Task: estimate the the study of adsorption in HSE06 (starting from r2SCAN's structures) result for a (100) slab of ordered Ge0.25Si0.75 (space group I-42d, no. 122).
Answer: ΔE_O* (HSE06) -1.33 eV, ΔE_S* (HSE06) -1.37 eV and difference in adsorption energies (O minus S) at the HSE06 level 0.04 eV

Task: estimate the the study of adsorption in HSE06 (starting from r2SCAN+rVV10's structures) result for the (110) surface of chalcopyrite AgGaSe2 (space group I-42d).
Answer: ΔE_O* (HSE06) 2.16 eV, ΔE_S* (HSE06) 0.84 eV and difference in adsorption energies (O minus S) at the HSE06 level 1.32 eV

Q: What does the study of adsorption in HSE06 (starting from r2SCAN's structures) give for a (110) slab of AgZn2InS4 (space group Pmn2_1, no. 31)?
A: The ΔE_O* (HSE06) is 2.45 eV, the ΔE_S* (HSE06) is 1.09 eV and the difference in adsorption energies (O minus S) at the HSE06 level is 1.36 eV.

Task: estimate the the study of adsorption in HSE06 (starting from r2SCAN's structures) result for the (105) surface of Hf3Ta2C5 (space group Immm).
Answer: ΔE_O* (HSE06) 0.26 eV

Q: What does the study of adsorption in HSE06 (starting from r2SCAN+rVV10's structures) give for a (110) slab of TlIn7P8 (space group F-43m, no. 216) (remark: on one of two sides that nearly tie)?
A: The ΔE_O* (HSE06) is 0.94 eV and the difference in adsorption energies (O minus S) at the HSE06 level is 0.97 eV.

Task: estimate the the study of adsorption in HSE06 (starting from r2SCAN's structures) result for a (100) slab of GaTi4Se4S4 (space group F-43m, no. 216).
Answer: ΔE_O* (HSE06) 0.55 eV, CO adsorption energy (HSE06) -0.55 eV and HSE06 adsorption energy of O relative to that of CO 1.09 eV

Task: estimate the the study of adsorption in HSE06 (starting from r2SCAN's structures) result for a (001) slab of YHfAu5 (space group P4/nmm, no. 129).
Answer: ΔE_O* (HSE06) 2.84 eV

Q: What does the study of adsorption in HSE06 (starting from r2SCAN's structures) give for the (10-10) surface of Sc2GaTe (space group P63/mmc)?
A: The ΔE_O* (HSE06) is -1.95 eV.

Task: estimate the the study of adsorption in HSE06 (starting from r2SCAN's structures) result for a (0001) slab of Mo2Ga2C (space group P6_3/mmc, no. 194).
Answer: ΔE_O* (HSE06) -0.43 eV, ΔE_C* (HSE06) 1.92 eV and difference in adsorption energies (C minus O) at the HSE06 level 2.35 eV

Q: What does the study of adsorption in HSE06 (starting from r2SCAN's structures) give for the (0001) surface of Nb16CuGe4C8Se8 (space group R3m)?
A: The ΔE_O* (HSE06) is 2.82 eV.

Task: estimate the the study of adsorption in HSE06 (starting from r2SCAN+rVV10's structures) result for a (106) slab of Mg2Cd5Sb2Te4 (space group C2/c, no. 15).
Answer: ΔE_O* (HSE06) 1.05 eV, ΔE_S* (HSE06) -0.18 eV and difference in adsorption energies (O minus S) at the HSE06 level 1.23 eV

Q: What does the study of adsorption in HSE06 (starting from r2SCAN's structures) give for a (110) slab of chalcopyrite magnesium silicon arsenide?
A: The ΔE_O* (HSE06) is 0.11 eV, the ΔE_S* (HSE06) is -0.24 eV and the difference in adsorption energies (O minus S) at the HSE06 level is 0.35 eV.

Task: estimate the the study of adsorption in HSE06 (starting from r2SCAN's structures) result for a (010) slab of ZnIn2GeN4 (space group Pc, no. 7).
Answer: ΔE_O* (HSE06) 2.15 eV, ΔE_S* (HSE06) -0.36 eV and difference in adsorption energies (O minus S) at the HSE06 level 2.50 eV

Task: estimate the the study of adsorption in HSE06 (starting from r2SCAN+rVV10's structures) result for a (100) slab of Ba3GaN3 (space group P2_1/c, no. 14).
Answer: ΔE_O* (HSE06) 0.41 eV, ΔE_S* (HSE06) -2.05 eV and difference in adsorption energies (O minus S) at the HSE06 level 2.46 eV

Task: estimate the the study of adsorption in HSE06 (starting from r2SCAN's structures) result for a (0001) slab of Ta16CuGe4C8Se8 (space group R3m, no. 160) (remark: on one of two sides that nearly tie).
Answer: ΔE_O* (HSE06) 2.92 eV

Q: What does the study of adsorption in HSE06 (starting from r2SCAN's structures) give for the (310) surface of MgAg6Al2 (space group Immm)?
A: The ΔE_O* (HSE06) is 0.34 eV.

Q: What does the study of adsorption in HSE06 (starting from r2SCAN's structures) give for a (001) slab of TaAg6Al2 (space group P4/nmm, no. 129)?
A: The ΔE_O* (HSE06) is 1.49 eV.

Task: estimate the the study of adsorption in HSE06 (starting from r2SCAN's structures) result for a (102) slab of ZnGa2SiAs4 (space group I-42m, no. 121).
Answer: ΔE_O* (HSE06) 0.49 eV, ΔE_S* (HSE06) -0.10 eV and difference in adsorption energies (O minus S) at the HSE06 level 0.59 eV

Task: estimate the the study of adsorption in HSE06 (starting from r2SCAN's structures) result for the (001) surface of KHf20Ta6C24Se4 (space group P2/m).
Answer: ΔE_O* (HSE06) 2.61 eV

Q: What does the study of adsorption in HSE06 (starting from r2SCAN's structures) give for a (100) slab of Ni12Zn4N3 (space group Im-3m, no. 229)?
A: The ΔE_O* (HSE06) is -0.04 eV.

Q: What does the study of adsorption in HSE06 (starting from r2SCAN's structures) give for the (100) surface of TlBiS2 (space group Fd-3m)?
A: The ΔE_O* (HSE06) is 2.14 eV, the ΔE_S* (HSE06) is 0.89 eV and the difference in adsorption energies (O minus S) at the HSE06 level is 1.25 eV.

Task: estimate the the study of adsorption in HSE06 (starting from r2SCAN+rVV10's structures) result for a (100) slab of Ni2Zn3Ge (space group Fd-3m, no. 227).
Answer: ΔE_O* (HSE06) 0.27 eV